single H substituting for one O in amorphous In–Zn oxide of composition In:Zn = 1:2, mean over sites by HISS (remark: a learned potential made the glass; not checked against measurements) -> reaction energy per H for filling the vacancy from H2 gas (negative = favorable), charge state 0 when empty and +1 when filled, Fermi level at the CBM -0.45 eV, reaction energy per H for filling the vacancy from H2 gas (negative = favorable), charge state +2 when empty and +1 when filled, Fermi level at the CBM -0.73 eV
an O vacancy holding one H in amorphous InGaZnO4 (cooled at 270 K/ps), mean over sites by DD-PBE0 (remark: a learned potential made the glass; not checked against measurements) -> reaction energy per H for filling the vacancy from H2 gas (negative = favorable), charge state 0 when empty and +1 when filled, Fermi level at the CBM -0.02 eV, reaction energy per H for filling the vacancy from H2 gas (negative = favorable), charge state +2 when empty and +1 when filled, Fermi level at the CBM -1.03 eV
single hydrogen atom at an oxygen vacancy site in amorphous In-Ga-Zn oxide, cation ratio In:Ga:Zn = 1:1:2, mean over 6 sites with 1 In + 1 Ga + 2 Zn around the site by hybrid DFT (HSE06) (remark: a learned potential made the glass; not checked against measurements) -> reaction energy per H for filling the vacancy from H2 gas (negative = favorable), charge state 0 when empty and +1 when filled, Fermi level at the CBM -0.20 eV, reaction energy per H for filling the vacancy from H2 gas (negative = favorable), charge state +2 when empty and +1 when filled, Fermi level at the CBM -0.41 eV
an O vacancy holding two H in amorphous In-Ga-Zn oxide (In:Ga:Zn = 4:1:1), mean over sites by HSE06 (relaxed in HSE06) (remark: a learned potential made the glass; not checked against measurements) -> reaction energy per H for filling the vacancy from H2 gas (negative = favorable), charge state +2 when empty and 0 when filled, Fermi level at the CBM 0.59 eV
single H substituting for one O in amorphous In–Ga oxide of composition In:Ga = 1:5, mean over sites by DFT (r2SCAN) (remark: a learned potential made the glass; not checked against measurements) -> reaction energy per H for filling the vacancy from H2 gas (negative = favorable), charge state 0 when empty and +1 when filled, Fermi level at the CBM -0.29 eV, reaction energy per H for filling the vacancy from H2 gas (negative = favorable), charge state +2 when empty and +1 when filled, Fermi level at the CBM -0.74 eV
two H trapped at one O vacancy in amorphous In–Zn–O with an In:Zn cation ratio of 1:3, mean over sites by hybrid DFT (HSE06) (remark: a learned potential made the glass; not checked against measurements) -> reaction energy per H for filling the vacancy from H2 gas (negative = favorable), charge state 0 when empty and 0 when filled, Fermi level at the CBM 0.20 eV, reaction energy per H for filling the vacancy from H2 gas (negative = favorable), charge state +2 when empty and 0 when filled, Fermi level at the CBM 0.49 eV
an O vacancy holding one H in amorphous In-Zn oxide (In:Zn = 2:1), mean over sites by HISS (remark: a learned potential made the glass; not checked against measurements) -> reaction energy per H for filling the vacancy from H2 gas (negative = favorable), charge state 0 when empty and +1 when filled, Fermi level at the CBM -0.50 eV, reaction energy per H for filling the vacancy from H2 gas (negative = favorable), charge state +2 when empty and +1 when filled, Fermi level at the CBM -0.31 eV
an O vacancy holding two H in amorphous In-Zn oxide (In:Zn = 5:1), mean over sites by HSE06 (relaxed in HSE06) (remark: a learned potential made the glass; not checked against measurements) -> reaction energy per H for filling the vacancy from H2 gas (negative = favorable), charge state +2 when empty and 0 when filled, Fermi level at the CBM 0.65 eV, reaction energy per H for filling the vacancy from H2 gas (negative = favorable), charge state 0 when empty and 0 when filled, Fermi level at the CBM 0.07 eV
single hydrogen atom at an oxygen vacancy site in amorphous In-Ga-Zn oxide, cation ratio In:Ga:Zn = 3:2:1, mean over 3 sites with 3 In + 1 Ga around the site by hybrid DFT (HSE06) (remark: a learned potential made the glass; not checked against measurements) -> reaction energy per H for filling the vacancy from H2 gas (negative = favorable), charge state +2 when empty and +1 when filled, Fermi level at the CBM -0.23 eV
O vacancy binding two H atoms in amorphous In-Ga-Zn-O (In:Ga:Zn = 10:1:1), mean over sites by DD-PBE0 (remark: a learned potential made the glass; not checked against measurements) -> reaction energy per H for filling the vacancy from H2 gas (negative = favorable), charge state 0 when empty and 0 when filled, Fermi level at the CBM 0.25 eV, reaction energy per H for filling the vacancy from H2 gas (negative = favorable), charge state +2 when empty and 0 when filled, Fermi level at the CBM 0.19 eV
O vacancy holding two H in amorphous In2O3, mean over sites by DFT (r2SCAN) (remark: a learned potential made the glass; not checked against measurements) -> reaction energy per H for filling the vacancy from H2 gas (negative = favorable), charge state 0 when empty and 0 when filled, Fermi level at the CBM 0.45 eV, reaction energy per H for filling the vacancy from H2 gas (negative = favorable), charge state +2 when empty and 0 when filled, Fermi level at the CBM 1.12 eV
single hydrogen atom at an oxygen vacancy site in amorphous In-Ga-Zn oxide, cation ratio In:Ga:Zn = 2:1:1, mean over 3 sites with 1 In + 2 Ga around the site by hybrid DFT (HSE06) (remark: a learned potential made the glass; not checked against measurements) -> reaction energy per H for filling the vacancy from H2 gas (negative = favorable), charge state 0 when empty and +1 when filled, Fermi level at the CBM -0.52 eV, reaction energy per H for filling the vacancy from H2 gas (negative = favorable), charge state +2 when empty and +1 when filled, Fermi level at the CBM -0.07 eV